Relaxed structures from a DFT study of Os on Ta's site at the 1/2⟨111⟩ 71° mixed dislocation in Ta (Im-3m)

They can include metastable forms and reference structures, such as a clean host or a free molecule. Learned potentials proposed many of the starting structures, and made any amorphous part.

The defect in the dipole's cell (OsTa413), relaxed in PBEsol with the first 225 atoms held:
414
Lattice="30.8487 0 -0.4737 1.2608 27.9065 0.4453 0 0 8.5265" pbc="T T T"
Ta 18.21 3.347 -0.18
Ta 26.488 3.178 -0.105
Ta 22.396 5.496 -0.124
Ta 30.56 5.538 -0.113
Ta 26.447 7.771 -0.126
Ta 18.468 7.927 -0.065
Ta 14.782 10.532 0.032
Ta 14.874 15.332 0.028
Ta 7.152 10.682 0.148
Ta 10.999 13.112 0.087
Ta 3.541 8.005 0.234
Ta 10.897 8.396 0.165
Ta 4.018 3.467 0.433
Ta 8.194 5.916 0.442
Ta 8.321 1.388 0.553
Ta 16.731 1.161 0.71
Ta 12.544 3.618 0.685
Ta 20.988 3.244 0.791
Ta 25.112 5.465 0.83
Ta 16.938 5.655 0.817
Ta 29.119 7.811 0.797
Ta 29.246 3.231 0.864
Ta 21.11 7.844 0.857
Ta 17.312 10.373 0.935
Ta 13.34 8.198 1.018
Ta 13.573 13.009 0.996
Ta 13.613 17.757 0.997
Ta 9.647 20.142 1.04
Ta 13.698 22.417 1.038
Ta 9.606 24.735 1.019
Ta 5.402 26.893 0.951
Ta 6.077 8.172 1.098
Ta 9.707 10.812 1.052
Ta 9.69 15.467 1.05
Ta 13.751 26.983 1.077
Ta 2.459 5.63 1.303
Ta 2.677 1.157 1.415
Ta 6.875 3.611 1.431
Ta 11.108 1.388 1.567
Ta 19.551 1.027 1.691
Ta 15.388 3.482 1.689
Ta 11.217 5.923 1.664
Ta 23.741 3.183 1.763
Ta 27.831 5.48 1.782
Ta 19.676 5.563 1.765
Ta 23.771 7.785 1.788
Ta 19.88 10.25 1.843
Ta 15.867 8.04 1.885
Ta 8.526 8.387 1.937
Ta 16.119 12.861 1.906
Ta 16.213 17.662 1.913
Ta 8.203 26.988 1.936
Ta 12.26 10.707 1.957
Ta 8.401 13.1 2.016
Ta 12.291 15.434 1.957
Ta 8.356 17.796 2.011
Ta 12.322 20.127 1.968
Ta 16.417 22.349 1.992
Ta 8.263 22.433 1.974
Ta 12.353 24.729 1.994
Ta 4.626 10.489 2.079
Ta 16.543 26.885 2.065
Ta 0.925 7.888 2.187
Ta 1.184 3.33 2.306
Ta 5.258 5.752 2.266
Ta 5.515 1.293 2.397
Ta 9.711 3.66 2.478
Ta 13.907 1.295 2.568
Ta 26.488 3.178 2.737
Ta 18.21 3.347 2.662
Ta 22.396 5.496 2.718
Ta 30.56 5.538 2.73
Ta 14.147 5.773 2.69
Ta 26.447 7.771 2.716
Ta 18.468 7.927 2.778
Ta 14.782 10.532 2.874
Ta 10.998 13.112 2.929
Ta 14.874 15.332 2.871
Ta 10.988 17.809 2.925
Ta 14.983 20.069 2.899
Ta 10.982 22.448 2.926
Ta 6.848 24.683 2.892
Ta 10.978 27.022 2.926
Ta 10.897 8.396 3.007
Ta 7.152 10.682 2.99
Ta 15.106 24.668 2.965
Ta 3.541 8.005 3.076
Ta 4.018 3.467 3.275
Ta 8.194 5.916 3.284
Ta 8.321 1.388 3.396
Ta 12.544 3.618 3.527
Ta 16.731 1.161 3.552
Ta 20.988 3.244 3.633
Ta 29.119 7.81 3.639
Ta 29.246 3.231 3.706
Ta 25.112 5.465 3.672
Ta 16.938 5.655 3.659
Ta 21.11 7.844 3.699
Ta 17.312 10.373 3.777
Ta 13.573 13.009 3.838
Ta 13.613 17.757 3.839
Ta 5.402 26.893 3.793
Ta 6.078 8.172 3.94
Ta 13.341 8.199 3.86
Ta 9.707 10.812 3.894
Ta 9.69 15.466 3.893
Ta 9.647 20.142 3.882
Ta 13.698 22.417 3.88
Ta 9.606 24.735 3.861
Ta 13.751 26.983 3.919
Ta 2.459 5.63 4.145
Ta 2.677 1.157 4.257
Ta 6.875 3.611 4.273
Ta 11.108 1.388 4.409
Ta 19.551 1.027 4.533
Ta 15.388 3.482 4.531
Ta 11.216 5.923 4.506
Ta 23.74 3.183 4.605
Ta 27.831 5.48 4.624
Ta 19.676 5.563 4.607
Ta 23.771 7.785 4.63
Ta 15.867 8.04 4.727
Ta 19.88 10.25 4.685
Ta 16.119 12.861 4.748
Ta 8.527 8.387 4.779
Ta 12.26 10.707 4.799
Ta 12.291 15.434 4.799
Ta 16.213 17.662 4.755
Ta 12.322 20.127 4.81
Ta 16.417 22.349 4.834
Ta 8.263 22.433 4.816
Ta 12.353 24.729 4.836
Ta 8.203 26.988 4.778
Ta 4.626 10.489 4.921
Ta 8.401 13.1 4.858
Ta 8.356 17.796 4.853
Ta 16.543 26.885 4.907
Ta 0.925 7.888 5.029
Ta 1.184 3.33 5.148
Ta 5.258 5.752 5.108
Ta 5.515 1.293 5.239
Ta 9.711 3.66 5.32
Ta 13.907 1.295 5.41
Ta 18.21 3.347 5.504
Ta 14.147 5.773 5.532
Ta 26.488 3.178 5.58
Ta 22.396 5.496 5.561
Ta 30.56 5.538 5.572
Ta 26.447 7.771 5.558
Ta 18.468 7.927 5.62
Ta 14.782 10.532 5.716
Ta 14.874 15.332 5.713
Ta 14.984 20.069 5.741
Ta 6.848 24.683 5.734
Ta 10.897 8.396 5.849
Ta 7.152 10.682 5.833
Ta 10.999 13.113 5.771
Ta 10.988 17.809 5.767
Ta 10.982 22.448 5.768
Ta 15.106 24.668 5.807
Ta 10.978 27.022 5.768
Ta 3.541 8.005 5.918
Ta 4.018 3.467 6.117
Ta 8.194 5.916 6.127
Ta 8.321 1.388 6.238
Ta 16.731 1.161 6.394
Ta 12.544 3.618 6.369
Ta 20.988 3.244 6.476
Ta 29.246 3.231 6.548
Ta 25.112 5.465 6.514
Ta 16.938 5.655 6.501
Ta 21.11 7.843 6.541
Ta 29.119 7.811 6.482
Ta 17.312 10.373 6.619
Ta 5.402 26.893 6.635
Ta 13.341 8.198 6.702
Ta 9.707 10.812 6.736
Ta 13.573 13.009 6.68
Ta 9.69 15.467 6.735
Ta 13.613 17.757 6.681
Ta 9.647 20.142 6.724
Ta 13.698 22.417 6.722
Ta 9.606 24.735 6.703
Ta 6.077 8.172 6.782
Ta 13.751 26.983 6.761
Ta 2.459 5.63 6.987
Ta 2.677 1.157 7.099
Ta 6.875 3.611 7.115
Ta 11.108 1.388 7.251
Ta 11.217 5.923 7.347
Ta 19.551 1.027 7.376
Ta 23.741 3.183 7.447
Ta 15.388 3.482 7.373
Ta 19.676 5.563 7.45
Ta 27.831 5.48 7.467
Ta 23.771 7.785 7.473
Ta 19.88 10.25 7.527
Ta 15.867 8.04 7.57
Ta 8.527 8.387 7.621
Ta 12.26 10.707 7.641
Ta 16.119 12.861 7.591
Ta 12.291 15.434 7.642
Ta 16.213 17.662 7.598
Ta 8.203 26.988 7.62
Ta 8.401 13.1 7.7
Ta 8.356 17.796 7.695
Ta 12.322 20.127 7.653
Ta 16.417 22.349 7.676
Ta 8.263 22.433 7.659
Ta 12.353 24.729 7.678
Ta 16.543 26.885 7.75
Ta 4.626 10.49 7.763
Ta 0.925 7.888 7.871
Ta 1.184 3.33 7.99
Ta 5.258 5.752 7.95
Ta 5.515 1.293 8.081
Ta 9.712 3.66 8.162
Ta 13.907 1.295 8.252
Ta 14.147 5.772 8.374
Ta 10.988 17.809 8.61
Ta 14.983 20.069 8.584
Ta 10.982 22.448 8.611
Ta 6.848 24.683 8.577
Ta 15.106 24.668 8.65
Ta 10.978 27.022 8.611
Ta 22.347 0.926 -0.164
Ta 30.35 10.197 -0.192
Ta 30.265 14.944 -0.205
Ta 22.481 10.158 -0.084
Ta 26.401 12.454 -0.137
Ta 22.525 14.913 -0.081
Ta 30.686 1.016 -0.036
Ta 18.662 12.715 -0.027
Ta 19.148 22.258 0.1
Ta 3.279 12.801 0.207
Ta 23.541 24.296 0.231
Ta 19.361 26.752 0.204
Ta 27.773 26.507 0.362
Ta 27.857 21.952 0.463
Ta 25.118 0.885 0.828
Ta 25.103 10.107 0.831
Ta 28.998 12.509 0.765
Ta 25.097 14.82 0.821
Ta 28.961 17.202 0.772
Ta 25.211 19.548 0.759
Ta 21.219 12.584 0.885
Ta 17.435 15.199 0.941
Ta 21.321 17.39 0.885
Ta 17.625 19.984 0.981
Ta 5.535 22.377 1.026
Ta 1.214 24.436 0.952
Ta 5.828 12.969 1.111
Ta 5.739 17.72 1.104
Ta 1.698 19.915 1.145
Ta 21.932 22.14 1.066
Ta 17.878 24.567 1.093
Ta 2.086 10.32 1.183
Ta 1.964 15.119 1.177
Ta 22.187 26.62 1.189
Ta 26.385 24.234 1.276
Ta 30.567 26.609 1.363
Ta 30.832 22.146 1.485
Ta 27.734 10.119 1.743
Ta 27.685 14.815 1.737
Ta 31.473 17.435 1.669
Ta 27.583 19.486 1.749
Ta 27.89 0.92 1.82
Ta 23.802 12.488 1.797
Ta 23.839 17.226 1.801
Ta 19.979 15.056 1.85
Ta 20.229 19.873 1.878
Ta 4.057 24.585 1.924
Ta 4.318 20.028 2.042
Ta 0.727 12.635 2.145
Ta 4.515 15.278 2.081
Ta 24.861 21.991 2.086
Ta 20.698 24.433 2.067
Ta 24.991 26.519 2.187
Ta 29.209 24.278 2.325
Ta 30.269 14.943 2.642
Ta 30.004 19.739 2.645
Ta 22.346 0.928 2.678
Ta 30.351 10.194 2.651
Ta 26.4 12.452 2.704
Ta 26.391 17.117 2.699
Ta 30.687 1.018 2.807
Ta 22.481 10.159 2.758
Ta 18.661 12.715 2.816
Ta 22.523 14.914 2.759
Ta 18.782 17.54 2.822
Ta 22.762 19.726 2.753
Ta 2.559 26.755 2.814
Ta 2.789 22.285 2.926
Ta 19.149 22.257 2.94
Ta 3.28 12.8 3.049
Ta 7.091 15.406 2.989
Ta 3.161 17.596 3.044
Ta 6.974 20.103 2.959
Ta 19.362 26.751 3.046
Ta 23.545 24.293 3.074
Ta 27.775 26.511 3.206
Ta 27.88 21.965 3.318
Ta 29 12.507 3.61
Ta 28.947 17.22 3.6
Ta 25.222 19.534 3.61
Ta 25.118 0.885 3.672
Ta 25.104 10.106 3.673
Ta 21.22 12.585 3.728
Ta 25.093 14.811 3.665
Ta 21.317 17.388 3.728
Ta 17.435 15.2 3.782
Ta 17.629 19.983 3.823
Ta 1.218 24.441 3.795
Ta 5.741 17.72 3.948
Ta 21.927 22.145 3.905
Ta 5.536 22.377 3.869
Ta 17.879 24.567 3.935
Ta 2.085 10.319 4.025
Ta 5.829 12.969 3.953
Ta 1.966 15.117 4.02
Ta 1.71 19.913 3.987
Ta 22.191 26.617 4.031
Ta 26.383 24.23 4.116
Ta 30.57 26.608 4.205
Ta 30.83 22.152 4.329
Ta 31.471 17.429 4.513
Ta 27.735 10.119 4.588
Ta 23.802 12.486 4.64
Ta 27.69 14.814 4.577
Ta 23.837 17.23 4.642
Ta 27.89 0.917 4.663
Ta 19.979 15.056 4.693
Ta 27.599 19.473 4.652
Ta 20.236 19.875 4.725
Ta 4.058 24.584 4.767
Ta 4.514 15.277 4.923
Ta 4.32 20.027 4.884
Ta 24.827 21.987 4.929
Ta 20.696 24.437 4.909
Ta 0.728 12.639 4.987
Ta 24.995 26.514 5.03
Ta 29.198 24.269 5.169
Ta 22.347 0.927 5.521
Ta 30.351 10.196 5.493
Ta 26.401 12.454 5.547
Ta 30.259 14.953 5.486
Ta 26.373 17.102 5.545
Ta 30.031 19.746 5.496
Ta 30.687 1.016 5.649
Ta 22.481 10.159 5.6
Ta 22.525 14.918 5.602
Ta 22.782 19.73 5.596
Ta 18.662 12.715 5.658
Ta 18.785 17.54 5.666
Ta 2.562 26.755 5.657
Ta 7.091 15.407 5.831
Ta 6.974 20.103 5.801
Ta 2.788 22.285 5.767
Ta 19.149 22.258 5.783
Ta 3.281 12.799 5.892
Ta 3.157 17.597 5.887
Ta 23.545 24.295 5.914
Ta 19.359 26.753 5.889
Ta 27.773 26.506 6.047
Ta 27.912 21.899 6.21
Ta 28.998 12.51 6.45
Ta 25.118 0.884 6.513
Ta 25.105 10.108 6.516
Ta 25.094 14.814 6.513
Ta 28.928 17.254 6.459
Ta 25.282 19.558 6.484
Ta 21.221 12.586 6.57
Ta 17.434 15.199 6.625
Ta 21.321 17.395 6.569
Ta 1.217 24.44 6.634
Ta 17.623 19.983 6.664
Ta 21.925 22.142 6.745
Ta 5.535 22.377 6.711
Ta 5.829 12.97 6.796
Ta 5.739 17.72 6.789
Ta 1.706 19.91 6.837
Ta 17.879 24.567 6.778
Ta 2.085 10.319 6.867
Ta 1.963 15.115 6.859
Ta 22.187 26.619 6.873
Ta 26.39 24.217 6.957
Ta 30.565 26.605 7.047
Ta 30.839 22.153 7.171
Ta 27.734 10.12 7.428
Ta 27.688 14.824 7.422
Ta 31.466 17.433 7.355
Ta 27.889 0.917 7.505
Ta 23.802 12.488 7.482
Ta 19.98 15.057 7.534
Ta 23.847 17.234 7.486
Os 27.606 19.405 7.455
Ta 20.226 19.875 7.562
Ta 4.056 24.583 7.609
Ta 4.323 20.029 7.728
Ta 0.726 12.639 7.829
Ta 4.513 15.279 7.766
Ta 24.795 22.018 7.769
Ta 20.695 24.435 7.751
Ta 24.994 26.514 7.869
Ta 29.198 24.264 8.011
Ta 29.966 19.74 8.306
Ta 26.404 17.147 8.376
Ta 22.764 19.723 8.429
Ta 18.784 17.54 8.507
Ta 2.56 26.753 8.499
Ta 6.976 20.103 8.644
Ta 2.794 22.284 8.612
Ta 7.092 15.406 8.673
Ta 3.159 17.601 8.731

The defect in the dipole's cell (OsTa413), relaxed in PBEsol with the first 225 atoms held:
414
Lattice="30.8487 0 -0.4737 1.2608 27.9065 0.4453 0 0 8.5265" pbc="T T T"
Ta 30.353 10.195 -0.191
Ta 22.396 5.496 -0.124
Ta 30.56 5.538 -0.113
Ta 26.447 7.771 -0.126
Ta 18.468 7.927 -0.065
Ta 22.48 10.155 -0.084
Ta 14.782 10.532 0.032
Ta 14.874 15.332 0.028
Ta 7.152 10.682 0.148
Ta 10.999 13.112 0.087
Ta 7.092 15.407 0.147
Ta 3.541 8.005 0.234
Ta 10.897 8.396 0.165
Ta 3.28 12.8 0.208
Ta 4.018 3.467 0.433
Ta 8.194 5.916 0.442
Ta 8.321 1.388 0.553
Ta 12.544 3.618 0.685
Ta 25.112 5.465 0.83
Ta 16.938 5.655 0.817
Ta 29.119 7.811 0.797
Ta 25.105 10.104 0.831
Ta 21.11 7.844 0.857
Ta 17.312 10.373 0.935
Ta 13.34 8.198 1.018
Ta 13.573 13.009 0.996
Ta 13.613 17.757 0.997
Ta 9.647 20.142 1.04
Ta 5.534 22.376 1.026
Ta 9.606 24.735 1.019
Ta 5.402 26.893 0.951
Ta 6.077 8.172 1.098
Ta 9.707 10.812 1.052
Ta 5.829 12.969 1.112
Ta 9.69 15.467 1.05
Ta 5.74 17.719 1.105
Ta 13.751 26.983 1.077
Ta 2.086 10.318 1.183
Ta 2.459 5.63 1.303
Ta 2.677 1.157 1.415
Ta 6.875 3.611 1.431
Ta 11.108 1.388 1.567
Ta 15.388 3.482 1.689
Ta 11.217 5.923 1.664
Ta 27.736 10.117 1.745
Ta 27.831 5.48 1.782
Ta 19.676 5.563 1.765
Ta 23.771 7.785 1.788
Ta 19.88 10.25 1.843
Ta 15.867 8.04 1.885
Ta 8.526 8.387 1.937
Ta 16.119 12.861 1.906
Ta 8.203 26.988 1.936
Ta 12.26 10.707 1.957
Ta 8.401 13.1 2.016
Ta 12.291 15.434 1.957
Ta 8.356 17.796 2.011
Ta 12.322 20.127 1.968
Ta 8.263 22.433 1.974
Ta 12.353 24.729 1.994
Ta 4.626 10.489 2.079
Ta 0.728 12.636 2.148
Ta 4.515 15.278 2.082
Ta 0.925 7.888 2.187
Ta 1.184 3.33 2.306
Ta 5.258 5.752 2.266
Ta 5.515 1.293 2.397
Ta 9.711 3.66 2.478
Ta 13.907 1.295 2.568
Ta 22.396 5.496 2.718
Ta 30.56 5.538 2.73
Ta 14.147 5.773 2.69
Ta 26.447 7.771 2.716
Ta 30.353 10.195 2.651
Ta 18.468 7.927 2.778
Ta 22.48 10.155 2.758
Ta 14.782 10.532 2.874
Ta 10.998 13.112 2.929
Ta 14.874 15.332 2.871
Ta 10.988 17.809 2.925
Ta 10.982 22.448 2.926
Ta 6.848 24.683 2.892
Ta 10.978 27.022 2.926
Ta 10.897 8.396 3.007
Ta 7.152 10.682 2.99
Ta 7.092 15.407 2.989
Ta 6.974 20.103 2.959
Ta 3.541 8.005 3.076
Ta 3.28 12.8 3.051
Ta 4.018 3.467 3.275
Ta 8.194 5.916 3.284
Ta 8.321 1.388 3.396
Ta 12.544 3.618 3.527
Ta 29.119 7.81 3.639
Ta 25.112 5.465 3.672
Ta 16.938 5.655 3.659
Ta 21.11 7.844 3.699
Ta 25.105 10.104 3.673
Ta 17.312 10.373 3.777
Ta 13.573 13.009 3.838
Ta 13.613 17.757 3.839
Ta 5.402 26.893 3.793
Ta 6.078 8.172 3.94
Ta 13.341 8.199 3.86
Ta 9.707 10.812 3.894
Ta 9.69 15.466 3.893
Ta 5.74 17.719 3.947
Ta 9.647 20.142 3.882
Ta 5.534 22.376 3.869
Ta 9.606 24.735 3.861
Ta 13.751 26.983 3.919
Ta 2.086 10.318 4.026
Ta 5.829 12.969 3.954
Ta 2.459 5.63 4.145
Ta 2.677 1.157 4.257
Ta 6.875 3.611 4.273
Ta 11.108 1.388 4.409
Ta 15.388 3.482 4.531
Ta 11.216 5.923 4.506
Ta 27.831 5.48 4.624
Ta 19.676 5.563 4.607
Ta 23.771 7.785 4.63
Ta 27.736 10.117 4.587
Ta 15.867 8.04 4.727
Ta 19.88 10.25 4.685
Ta 16.119 12.861 4.748
Ta 8.527 8.387 4.779
Ta 12.26 10.707 4.799
Ta 12.291 15.434 4.799
Ta 12.322 20.127 4.81
Ta 8.263 22.433 4.816
Ta 12.353 24.729 4.836
Ta 8.203 26.988 4.778
Ta 4.626 10.489 4.921
Ta 8.401 13.1 4.858
Ta 4.515 15.278 4.924
Ta 8.356 17.796 4.853
Ta 0.925 7.888 5.029
Ta 0.728 12.636 4.99
Ta 1.184 3.33 5.148
Ta 5.258 5.752 5.108
Ta 5.515 1.293 5.239
Ta 9.711 3.66 5.32
Ta 13.907 1.295 5.41
Ta 14.147 5.773 5.532
Ta 30.353 10.195 5.493
Ta 22.396 5.496 5.561
Ta 30.56 5.538 5.572
Ta 26.447 7.771 5.558
Ta 18.468 7.927 5.62
Ta 22.48 10.155 5.601
Ta 14.782 10.532 5.716
Ta 14.874 15.332 5.713
Ta 6.848 24.683 5.734
Ta 10.897 8.396 5.849
Ta 7.152 10.682 5.833
Ta 10.999 13.113 5.771
Ta 7.092 15.407 5.831
Ta 10.988 17.809 5.767
Ta 6.974 20.103 5.801
Ta 10.982 22.448 5.768
Ta 10.978 27.022 5.768
Ta 3.541 8.005 5.918
Ta 3.28 12.8 5.893
Ta 4.018 3.467 6.117
Ta 8.194 5.916 6.127
Ta 8.321 1.388 6.238
Ta 12.544 3.618 6.369
Ta 25.112 5.465 6.514
Ta 16.938 5.655 6.501
Ta 21.11 7.843 6.541
Ta 29.119 7.811 6.482
Ta 25.105 10.104 6.515
Ta 17.312 10.373 6.619
Ta 5.402 26.893 6.635
Ta 13.341 8.198 6.702
Ta 9.707 10.812 6.736
Ta 13.573 13.009 6.68
Ta 9.69 15.467 6.735
Ta 13.613 17.757 6.681
Ta 9.647 20.142 6.724
Ta 5.534 22.376 6.711
Ta 9.606 24.735 6.703
Ta 6.077 8.172 6.782
Ta 5.829 12.969 6.796
Ta 5.74 17.719 6.789
Ta 13.751 26.983 6.761
Ta 2.086 10.318 6.868
Ta 2.459 5.63 6.987
Ta 2.677 1.157 7.099
Ta 6.875 3.611 7.115
Ta 11.108 1.388 7.251
Ta 11.217 5.923 7.347
Ta 15.388 3.482 7.373
Ta 19.676 5.563 7.45
Ta 27.736 10.117 7.43
Ta 27.831 5.48 7.467
Ta 23.771 7.785 7.473
Ta 19.88 10.25 7.527
Ta 15.867 8.04 7.57
Ta 8.527 8.387 7.621
Ta 12.26 10.707 7.641
Ta 16.119 12.861 7.591
Ta 12.291 15.434 7.642
Ta 8.203 26.988 7.62
Ta 8.401 13.1 7.7
Ta 8.356 17.796 7.695
Ta 12.322 20.127 7.653
Ta 8.263 22.433 7.659
Ta 12.353 24.729 7.678
Ta 4.626 10.49 7.763
Ta 0.728 12.636 7.832
Ta 4.515 15.278 7.767
Ta 0.925 7.888 7.871
Ta 1.184 3.33 7.99
Ta 5.258 5.752 7.95
Ta 5.515 1.293 8.081
Ta 9.712 3.66 8.162
Ta 13.907 1.295 8.252
Ta 14.147 5.772 8.374
Ta 10.988 17.809 8.61
Ta 6.974 20.103 8.643
Ta 10.982 22.448 8.611
Ta 6.848 24.683 8.577
Ta 10.978 27.022 8.611
Ta 22.339 0.932 -0.175
Ta 18.208 3.35 -0.181
Ta 30.263 14.928 -0.192
Ta 26.489 3.171 -0.109
Ta 26.396 12.453 -0.13
Ta 22.532 14.933 -0.076
Ta 26.395 17.128 -0.111
Ta 30.685 1.01 -0.04
Ta 18.664 12.717 -0.026
Ta 19.143 22.254 0.095
Ta 23.514 24.279 0.172
Ta 19.345 26.76 0.192
Ta 27.751 26.501 0.341
Ta 27.749 21.97 0.381
Ta 16.726 1.165 0.707
Ta 25.114 0.882 0.819
Ta 20.988 3.247 0.787
Ta 28.996 12.502 0.771
Ta 25.093 14.825 0.839
Ta 28.956 17.199 0.774
Ta 25.264 19.585 0.777
Ta 29.245 3.224 0.863
Ta 21.222 12.59 0.887
Ta 17.441 15.201 0.941
Ta 21.338 17.408 0.893
Ta 1.196 24.43 0.946
Ta 17.635 19.98 0.984
Ta 13.696 22.413 1.038
Ta 21.898 22.159 1.068
Ta 17.872 24.566 1.088
Ta 1.968 15.107 1.18
Ta 1.724 19.903 1.163
Ta 22.17 26.626 1.167
Ta 26.346 24.248 1.252
Ta 30.555 26.599 1.352
Ta 30.788 22.142 1.474
Ta 19.547 1.034 1.684
Ta 27.682 14.812 1.75
Ta 31.486 17.406 1.681
Ta 27.889 0.917 1.816
Ta 23.743 3.183 1.758
Ta 23.801 12.49 1.802
Ta 23.858 17.255 1.811
Ta 27.629 19.507 1.793
Ta 19.989 15.064 1.854
Ta 16.222 17.658 1.914
Ta 20.25 19.881 1.888
Ta 4.048 24.58 1.921
Ta 24.779 22.026 2.015
Ta 16.412 22.342 1.991
Ta 4.325 20.03 2.05
Ta 20.675 24.447 2.05
Ta 16.535 26.886 2.06
Ta 24.969 26.526 2.16
Ta 29.178 24.285 2.303
Ta 30.263 14.93 2.649
Ta 22.343 0.939 2.666
Ta 26.49 3.175 2.733
Ta 18.208 3.35 2.66
Ta 26.397 12.452 2.712
Ta 26.395 17.127 2.735
Ta 30.058 19.708 2.684
Ta 30.688 1.012 2.803
Ta 18.664 12.719 2.816
Ta 22.531 14.927 2.766
Ta 18.798 17.543 2.825
Ta 22.803 19.751 2.759
Ta 2.555 26.749 2.81
Ta 14.987 20.063 2.901
Ta 2.771 22.286 2.923
Ta 19.144 22.256 2.943
Ta 23.513 24.305 3.031
Ta 15.102 24.665 2.964
Ta 19.343 26.762 3.033
Ta 3.169 17.591 3.051
Ta 27.785 21.991 3.236
Ta 27.76 26.517 3.19
Ta 16.723 1.167 3.549
Ta 20.989 3.248 3.631
Ta 28.995 12.503 3.613
Ta 28.954 17.201 3.613
Ta 25.255 19.598 3.637
Ta 25.116 0.888 3.664
Ta 29.246 3.224 3.706
Ta 21.223 12.587 3.729
Ta 25.093 14.825 3.684
Ta 21.339 17.405 3.736
Ta 17.44 15.202 3.784
Ta 17.636 19.978 3.827
Ta 1.197 24.431 3.785
Ta 21.925 22.15 3.902
Ta 13.697 22.412 3.88
Ta 17.871 24.566 3.932
Ta 1.967 15.108 4.022
Ta 1.722 19.906 4.006
Ta 22.167 26.64 4.008
Ta 26.335 24.242 4.091
Ta 30.557 26.602 4.198
Ta 30.785 22.142 4.31
Ta 19.543 1.037 4.524
Ta 31.485 17.406 4.523
Ta 23.744 3.183 4.601
Ta 23.801 12.492 4.646
Ta 27.682 14.815 4.592
Ta 27.632 19.504 4.637
Ta 27.884 0.912 4.655
Ta 19.987 15.06 4.695
Ta 23.859 17.254 4.651
Ta 20.252 19.882 4.731
Ta 16.223 17.659 4.758
Ta 16.415 22.341 4.833
Ta 4.049 24.58 4.763
Ta 4.324 20.03 4.891
Ta 20.673 24.446 4.889
Ta 16.535 26.886 4.904
Ta 24.758 22.063 4.951
Ta 24.978 26.526 5.009
Ta 29.17 24.278 5.147
Ta 22.344 0.931 5.508
Ta 18.209 3.349 5.503
Ta 30.263 14.926 5.491
Ta 30.056 19.713 5.525
Ta 30.683 1.01 5.645
Ta 26.49 3.174 5.577
Ta 26.396 12.452 5.554
Ta 22.532 14.933 5.61
Ta 26.388 17.144 5.578
Ta 22.797 19.729 5.606
Ta 18.665 12.718 5.658
Ta 18.801 17.544 5.668
Ta 14.988 20.062 5.743
Ta 2.554 26.749 5.654
Ta 2.771 22.286 5.765
Ta 19.153 22.256 5.785
Ta 15.102 24.664 5.806
Ta 3.169 17.592 5.892
Ta 23.477 24.349 5.859
Ta 19.346 26.76 5.877
Ta 27.746 26.499 6.036
Ta 27.836 21.97 6.086
Ta 16.724 1.165 6.392
Ta 25.117 0.883 6.503
Ta 20.989 3.245 6.472
Ta 29.245 3.225 6.548
Ta 28.995 12.502 6.455
Ta 25.093 14.827 6.524
Ta 28.958 17.192 6.451
Ta 25.263 19.66 6.521
Ta 21.224 12.59 6.571
Ta 17.441 15.203 6.625
Ta 21.341 17.403 6.583
Ta 1.194 24.43 6.63
Ta 17.638 19.98 6.669
Ta 21.96 22.151 6.743
Ta 13.697 22.412 6.722
Ta 1.724 19.905 6.848
Ta 17.871 24.565 6.772
Ta 1.967 15.108 6.864
Ta 26.269 24.164 6.944
Ta 22.166 26.63 6.858
Ta 30.553 26.596 7.038
Ta 30.787 22.141 7.158
Ta 19.544 1.034 7.368
Ta 23.743 3.181 7.442
Ta 27.682 14.813 7.433
Ta 31.487 17.408 7.366
Ta 27.884 0.908 7.496
Ta 23.801 12.492 7.488
Ta 19.989 15.062 7.538
Ta 23.863 17.272 7.497
Ta 27.662 19.461 7.464
Ta 16.223 17.659 7.599
Ta 20.258 19.883 7.573
Ta 4.047 24.58 7.604
Ta 4.324 20.029 7.734
Os 24.677 22.093 7.749
Ta 16.415 22.341 7.675
Ta 20.679 24.436 7.733
Ta 16.534 26.886 7.745
Ta 24.972 26.519 7.847
Ta 29.166 24.27 7.99
Ta 30.058 19.715 8.375
Ta 18.8 17.545 8.51
Ta 22.806 19.77 8.458
Ta 2.554 26.748 8.496
Ta 14.989 20.062 8.585
Ta 2.77 22.285 8.607
Ta 15.103 24.665 8.648
Ta 3.169 17.591 8.734
